TASK gives HfSn2GeO8 [No. 71] an electron effective mass m* of 0.32 m_0. DFT-PBEsol gives BaPbS2 [No. 6] an electron effective mass m* of 0.30 m_0.